Computed values

[r2SCAN with HSE06 band edges] Bi12SnO20 (space group I23), substitutional Zr on the Bi site (Zr_Bi), in the growth that favours it most: formation energy (charge +1, Fermi level at VBM) = -0.80 eV, formation energy (charge -1, Fermi level at VBM) = 4.47 eV
[DFT-r2SCAN] LaBi3Mn4O12 (space group Pm), (100) facet, terminated by 2 O over O, LaBiMn2, O, 2 O, 2 O and O: vacuum work function = 4.17 eV
[DFT-r2SCAN] BiInO4 (space group P2/c), (110) facet, terminated by 2 O over BiIn: outward relaxation of surface O atoms relative to the slab center = -0.01 angstrom
[DFT-r2SCAN] CdBeS2 (space group I-42d), (110) facet, terminated by S over CdBe: surface energy σ = 0.54 J m⁻²
[DFT-r2SCAN] high-temperature V3O5 (space group C2/c), (10-1) surface, ending in O over V: vacuum work function = 4.13 eV
[DFT-HSE06] cubic BAs (space group F-43m), Si on B's site next to interstitial H: total magnetic moment in charge state 0 = 0 Bohr magnetons
[r2SCAN with HSE06 band edges] fergusonite LaNbO4, substitutional Cr on the Nb site (Cr_Nb) (remark: Its formation energy is below zero at every Fermi level, so either the crystal takes up this defect in bulk, or a competing phase that would limit it isn't listed): emission linewidth at 300 K for electron capture by the +1 charge state = 0.69 eV
[r2SCAN with HSE06 band edges] MoO3 (space group P63/m), substitutional F on the O site (F_O), site 6h at 0.01 0.28 0.25 (remark: further charges may be stable): (0/1+) level relative to the valence band maximum = 2.48 eV, donor ionization energy (0/1+) = 1.84 eV